{"formula": "Al-doped MoSi₂(110)/Si(001) interface (Al on Si site)", "case": "1.12×10¹⁴ per cm²", "xc": "r²SCAN", "remark": "an idealized interface; this method failed its lab check", "segregation energy relative to bulk silicon [eV]": -1.48, "E(solute at interface) − E(solute in bulk MoSi₂) [eV]": -0.38, "solute partitioning energy from silicon into MoSi₂ [eV]": -1.10, "Schottky barrier height change for electrons relative to the clean interface [eV]": -0.03}
{"formula": "P63/mmc Zr(0001) on P63/mmc BN(0001)", "xc": "r²SCAN+rVV10", "remark": "this method failed a lab check: work of separation", "work of interfacial separation [J/m2]": 0.72}
{"formula": "Li(110) on MgO(001) (rock salt structure)", "xc": "r²SCAN+rVV10", "remark": "this method failed a lab check: a work of adhesion's change between two substrates", "work of separation (WoS) [J/m2]": 0.93, "interfacial work of adhesion (bounded above by 2γ of the metal) [J/m2]": 0.93, "angle of contact [°]": 46}
{"formula": "cubic LaPt₂(110)/cubic MgAl₂O₄(110) interface", "xc": "r²SCAN+rVV10 with HSE06 band edges", "remark": "this method failed a lab check: a barrier's change between two metals on one substrate", "Schottky barrier Φn [eV]": 3.15, "Schottky barrier Φp [eV]": 4.12}
{"formula": "Ni₃B deposited on AlGaAs₂(001)", "xc": "r²SCAN", "interfacial energy γ [J/m2]": 1.16}
{"formula": "film of cubic AuZn(111) on face-centered cubic Au(111)", "xc": "r²SCAN+rVV10", "work of interfacial separation [J/m2]": 2.16, "d_min (film–substrate) [angstrom]": 2.46, "contact potential Vc [eV]": -0.65}
{"formula": "H interstitial at the interface between GeO₂ and the Ge(001) substrate", "case": "1.55×10¹⁴ per cm²", "xc": "HSE", "remark": "a nearly equal site gives another shift; energies inside the insulator are largely the cost of charging the slab; an idealized interface; this method failed its lab check", "relative energy of an interstitial in bulk germanium (main interface site as zero) [eV]": 1.09, "interstitial site energy at the interface, referenced to the main interface site [eV]": 0.00}
{"formula": "ZrIr₂ deposited on ZnO(10-10)", "xc": "r²SCAN with HSE06 band edges", "remark": "this method failed its lab check", "Schottky barrier Φn [eV]": -0.46, "Schottky barrier Φp [eV]": 2.96}